At the PET-OMat-S (machine-learned potential) level, Nb substituting for Ta (site 2 of 3) in TiTa3Mo4 in P4/mmm (1 in 12) shows a substitution energy of 0.2 eV.

According to PET-OMat-S (machine-learned potential), Ag at the Pd position in orthorhombic MnFe5PtPd in Amm2 (1 in 4) (remark: doubtful: it relaxed to a cell whose proportions differ from the given one's by over 8%) has a substitution energy of 1.2 eV.

According to HSE06, Cu at the Cr position in monoclinic CrWN2 in Cm (1 in 8) (remark: doubtful: it includes the strain energy of another functional's geometry) has a substitution energy of 0.4 eV.

At the PBEsol+D3 level, Al substituting for Si (6-fold site) in Sn2GeSi3N8 in C2/m (1 in 6) (remark: doubtful: it includes the strain energy of another functional's geometry) shows a substitution energy of 0.2 eV.

At the HSE06 level, Cl at the N position in aluminum nitride (AlN) (1 in 36) shows a substitution energy of 8.7 eV.

At the HSE06 level, C at the As position (site 1 of 2) in triclinic CaAsSe3 in P1 (1 in 6) (remark: doubtful: it includes the strain energy of another functional's geometry) shows a substitution energy of 3.3 eV.

At the rVV10 level, Pb at the Sn position in monoclinic SnSe5 in C2/m (1 in 6) shows a substitution energy of 0.8 eV.

According to PBEsol, Pd at the Ni position in hexagonal SrNi2Zn3 in P6/mmm (1 in 12) has a substitution energy of -0.8 eV.

At the HSE06 level, Co at the Mn position in tetragonal manganese mononitride (1 in 16) shows a substitution energy of 1.1 eV.

According to r2SCAN, Mg at the La position in monoclinic LaNi2O4 in C2/c (1 in 4) has a substitution energy of 4.0 eV.

According to SevenNet-l3i5 (machine-learned potential), F at the O position in rhombohedral Ti6NO in R-3 (1 in 4) has a substitution energy of 1.2 eV.

At the r²SCAN+SOC level, Sb at the Ge position in cubic Cu7Ge in Fm-3m (1 in 4) (remark: doubtful) shows a substitution energy of 0.6 eV.